DFT results

Formula, Case, Theory, Remark, Result
the gas-phase reaction ZrCl3(dmae) → ZrCl3 + dmae, dmae: 2-dimethylaminoethoxo, CCSD(T)//PBE0-D3(BJ), not checked against measurements, bond dissociation enthalpy at 298 K 563.0 kJ/mol
vapor-phase elimination of atomic O from RhOBr2 to give RhBr2, -, r2SCAN-D4//ωB97X-D3(BJ), not checked against measurements, bond dissociation energy at 0 K 4.13 eV